{"formula": "interstitial O2 molecule in a-GaZnO with Ga:Zn = 1:5", "case": "at a site beside a void where it rests at charge 0 as a triplet O2 molecule, with O bonded to no metal, and O bonded to Zn at 2.47 Å, Fermi level at the conduction band minimum, against O2 gas", "xc": "HSE06", "remark": "a learned potential made the glass; not checked against measurements, and a related check on crystals missed; without dispersion; one site in one model", "charged-state formation energy (q = 0) [eV]": 1.21, "charged-state formation energy (q = -1) [eV]": 0.25}
{"formula": "wurtzite-structure ZnO with 8.33% of its cation sites occupied by Ca", "case": "(0001) film at +1% biaxial strain, one quasi-random Zn44Ca4O48 cell", "xc": "PBEsol", "remark": "not checked against measurements", "kt² [%]": 13.1}
{"formula": "bare Mo(110)", "case": "MoO2Cl2 adsorbed on a full inhibitor layer of acetylacetone (enol) (bound by Hacac → C5H7O2* + ½ H2; 3.3 per nm²), less one molecule per cell,, 1.54 nm² cell", "xc": "r²SCAN+rVV10", "remark": "not checked against measurements", "adsorption energy for molecular (undissociated) adsorption, negative if favourable [eV]": -3.30}
{"formula": "gas-phase dissociation AsMe2(iPr) → AsMe(iPr) + CH3", "xc": "PBE0-D3(BJ)//ωB97X-D3(BJ)", "remark": "not checked against measurements", "bond dissociation energy (BDE) at 0 K [eV]": 2.72}
{"formula": "silicon (100) surface, 2×1 dimer reconstruction, with one hydrogen atom on each dimer atom", "case": "reaction Si3H8 → SiH(SiH3)2* + H* (opening one of the surface's Si-Si bonds), 1.18 nm² cell", "xc": "r²SCAN+rVV10", "remark": "this method missed its lab check on barriers", "barrier height measured from the adsorbed state [eV]": 2.31, "transition-state level, with the zero of energy at the separated reactants [eV]": 1.88}
{"formula": "aqueous-phase germanium–silicon bond oxidation of Ge(SiH3)(OH)2-SiH3 (a model cluster for SiGe) with H2O2 as the oxidizing agent and H3O⁺ present", "case": "3 further explicit waters, etchant at 1 mol/L, its parts already together, multistep oxidation", "xc": "PBE0-D3(BJ)/SMD//B3LYP-D4", "remark": "this method missed its lab check; ωB97M-V's barriers for Ge and SiGe are far above those from measured etch rates", "effective activation Gibbs energy at 25 °C (maximum rise above the lowest preceding minimum, reactants included) [kJ/mol]": 86.9, "base-10 logarithm of the per-bond Eyring rate in s⁻¹ at 25 °C and a pre-associated etchant concentration of 1 mol L⁻¹": -2.4}
{"formula": "O_i in a-In-Ga-Zn-O (In:Ga:Zn = 1:1:4)", "case": "charge 0, as a peroxide ion, with O bonded to Zn at 2.00 Å, In at 2.23 Å, and O bonded to Zn at 1.97 Å, Zn at 1.98 Å", "xc": "r2SCAN", "remark": "a learned potential made the glass", "bond distance R_O–O [Å]": 1.491, "highest harmonic vibrational frequency of the defect atoms (host fixed) [cm-1]": 861, "avg. Bader charge per atom of that O [e]": -0.71}
{"formula": "In in place of one Pt atom 2.3 Å below the Pt(111) surface", "xc": "rev-vdW-DF2", "remark": "this method missed its lab check on pure metals", "ΔE_sub (In from InH3(g) − 3/2 H2(g), Pt to Pt(s)) [eV]": -3.70, "E_seg (vs. equivalent site 4.6 Å deep, negative when this site is preferred) [eV]": -0.27}
{"formula": "TiSi", "sg": "Pnma", "case": "neutral Ti vacancy, removed Ti referred to the pure element", "xc": "r2SCAN", "remark": "not checked against measurements", "energy of formation [eV]": 3.41}
{"formula": "SiCH3 adsorbed on Si-terminated Mo3Si(110)", "xc": "rev-vdW-DF2", "remark": "this method missed its lab check", "formation energy E_f with respect to gaseous CH4, SiH4 and H2 [eV]": -0.53}
{"formula": "polar orthorhombic (Pca21) HfO2 with Mg on 3.12% of the cation sites and compensating vacancies on 1.56% of the O sites", "case": "(001) film at -3% biaxial strain, one quasi-random Hf31MgO63 cell, uniform polarization reversal with oxygen crossing the cation planes, through Pbcm", "xc": "LDA", "remark": "not checked against measurements", "polarization reversal barrier [meV per formula unit]": 110.9, "end-point energy difference of the switching path (final minus initial) at fixed dopant arrangement [meV per formula unit]": -0.1, "P_s along c (ΔP/2) [μC/cm2]": 66.2}
{"formula": "an intermediate of the gas-phase ligand exchange Ru(C2H5)Cp(CO)2 + Al(CH3)3 → Ru(CH3)Cp(CO)2 + Al(C2H5)(CH3)2", "case": "singlet, with both the old and the new bonds", "xc": "r²SCAN-D4//ωB97X-D3(BJ)", "remark": "not checked against measurements", "ΔH(298 K) relative to separated reactants [kJ/mol]": 100.4}
{"formula": "amorphous Si36N22C28H54 (SiCN:H, [H] = 39 at.%)", "case": "reaction Si-CH3 + H2 → Si-H + CH4 of one molecule with one Si-CH3 bond, at one 1.86 Å bond picked for a low transition state, with the attacked Si bonded to 3 N and 1 C, and the leaving C to 3 H and 1 Si at angles of 109°, 112° and 113° to the bond", "xc": "PBE0-D3(BJ) on r²SCAN+rVV10 geometries", "remark": "not checked against measurements; the glass is a bond-switching model", "relative energy ΔE of the reactant complex (free gas + empty glass = 0) [eV]": -0.12}
{"formula": "4H-SiC", "case": "point defect Vac_Si, on the quasi-cubic site of Si, net spin 3 μB at charge -1 and 2 μB at charge -2, in a metastable form at charge -1", "xc": "r2SCAN", "remark": "such values missed their lab check", "Franck–Condon shift d_FC in charge state -1, from the geometry of charge state -2 [eV]": 0.29, "dimensionless Huang–Rhys coupling constant S for the defect relaxing in charge state -1 from its charge -2 geometry": 3.9, "effective phonon energy ħΩ in charge state -1, along the -1/-2 configuration coordinate [meV]": 64, "Franck–Condon shift d_FC in charge state -2, from the geometry of charge state -1 [eV]": 0.28, "dimensionless Huang–Rhys coupling constant S for the defect relaxing in charge state -2 from its charge -1 geometry": 3.6, "effective phonon energy ħΩ in charge state -2, along the -1/-2 configuration coordinate [meV]": 67}
{"formula": "clean Ru(0001)", "case": "reaction [C2H3O2]* + HfCp(NMe2)3 → NMe2* + [C2H3O2]Hf(C5H5)(NMe2)2* (HfCp(NMe2)3 = (cyclopentadienyl)tris(dimethylamido)hafnium) at a full inhibitor layer of acetic acid (bound by AcOH → C2H3O2* + ½ H2; 7.6 per nm²), less one molecule per cell,, 1.57 nm² cell, gas at 10 Pa", "xc": "transition-state theory on rev-vdW-DF2//r²SCAN+rVV10", "remark": "not checked against measurements; from a constrained structure, not a true saddle; with estimated vibrations", "log10[k(250 °C)/s⁻¹] for the adsorbed precursor state reacting": -30.4}
{"formula": "bixbyite In2O3", "sg": "Ia-3", "case": "Mg on In's site next to a vacancy of O, in its lowest form at each charge", "xc": "HSEsol", "remark": "the supercell may bias an open shell's anisotropy; not checked against measurements", "lowest of the three principal elastic dipole components, charge +2, Fermi level pinned to the VBM (positive = lattice dilation) [eV]": -6.0, "P_2 (principal elastic dipole components ordered P_1 ≤ P_2 ≤ P_3, positive = expansive), q = +2, E_F = E_VBM [eV]": -0.6, "highest principal component of the elastic dipole tensor, P_max (charge state +2, Fermi level at the valence band maximum, positive for expansion of the host) [eV]": 2.2}
{"formula": "[Bi(NH3)4(H2O)4]³⁺(aq) + NH3(aq) ⇌ [Bi(NH3)5(H2O)2]³⁺(aq) + 2 H2O", "xc": "ωB97M-V/SMD//B3LYP-D4 with no outer waters", "remark": "this method missed its lab check; the method's mean absolute error on like measurements is 8.1 log units", "log₁₀ K_bind (25 °C)": 2.1, "standard Gibbs free energy change for the reaction at 25 °C [kJ/mol]": -11.9}
{"formula": "8-formula-unit SrTiO3 perovskite supercell with 4 Hf substituted for Ti", "case": "one quasi-random cell, stress-free, space group Cc, pseudocubic axes a ≤ b ≤ c", "xc": "r²SCAN+rVV10", "remark": "not checked against measurements; omits the quantum motion that keeps real SrTiO3 non-polar; includes local shifts around the defects", "mean Ti polar displacement along the a axis [Å]": 0.035, "average polar displacement of Ti along b [Å]": 0.067, "mean polar off-centring of titanium along the c axis [Å]": 0.067}
{"formula": "reduced-density amorphous InGaZnO4 (ρ = 4.75 g cm⁻³)", "case": "O atom (of those within 4 Å) whose 1s level changes most at an O vacancy (charge 0)", "xc": "r2SCAN", "remark": "such values missed their lab check; a learned potential made the glass; some sites aren't minima in HSE06; some sites include a lasting rearrangement of the glass", "size of the quadrupole coupling C_Q of ¹⁷O (mean over the 6 sites where it's bonded to 1 In, 1 Ga and 1 Zn) [MHz]": 5.18}
{"formula": "non-crystalline In-Zn oxide of metal composition In:Zn = 2:1", "case": "Zn atom (bonded to 4 O; 2.74 Å from the defect) at interstitial H (charge -1; as H on metal; nearest metals Zn at 1.7 Å, In at 2.0 Å, Zn at 2.7 Å, In at 2.8 Å and In at 3.2 Å)", "xc": "LAK on r²SCAN geometries", "remark": "such values missed their lab check; a learned potential made the glass; usually not the lowest form at this charge", "C_Q (e²qQ/h) of ⁶⁷Zn [MHz]": 33.2}
{"formula": "gas-phase reaction AlH3 → AlH2 + H", "xc": "PBE0-D3(BJ)", "d_reactant(Al-H), leaving ligand [Å]": 1.584, "Wiberg-Mayer bond order to the leaving group (total)": 0.93, "compliance-based force constant of the bond that breaks [N/m]": 212, "Bader charge of the leaving ligand in the reactant [e]": -0.74, "unrelaxed electronic dissociation energy [kJ/mol]": 349}
{"formula": "fluorinated MgO(111), with 13.1 bridging F per nm²", "case": "surface F atom (bonded to 3 Mg; level with the surface's top heavy atom; one of 12 alike)", "xc": "PBEsol ΔSCF on r²SCAN+rVV10 geometries", "remark": "its lab check passed, but had no case like this", "F 1s binding energy (referenced to the vacuum level, calibrated to one measured line) [eV]": 692.08}
{"formula": "monoclinic (P21/c) HfO2 with Al on 6.25% of the cation sites and compensating vacancies on 1.56% of the O sites", "case": "clamped to the polar phase's (001) plane at +1% biaxial strain, in its own lowest orientation, one quasi-random Hf30Al2O63 cell", "xc": "PBEsol", "remark": "not checked against measurements", "shortest pseudocubic lattice parameter [Å]": 5.048, "length of the middle pseudocubic axis [Å]": 5.138, "max(a_pc, b_pc, c_pc) [Å]": 5.271}
{"formula": "Al", "sg": "Fm-3m, No. 225", "xc": "r2SCAN", "remark": "not checked against measurements", "area-normalised bulk conductance in the ballistic limit ([100] direction, 300 K) [×10¹⁵ S/m²]": 1.48}